Computed values

1. Cu4HfZrTe6 in Cm: PBEsol mean bond length at the Hf site for 9-fold coordination 2.908 angstrom, mean bond length at the Zr site for 9-fold coordination 2.920 angstrom